Calculated properties

WSi2 (C11b) (211) twin boundary with P on W sites, 1 solute atom per 0.85 nm² / r²SCAN (remark: not checked against measurements; the solute relaxes over 1 Å off that site) / segregation energy from a substitutional site in bulk WSi2 (negative if bound) (most stable site) -2.57 eV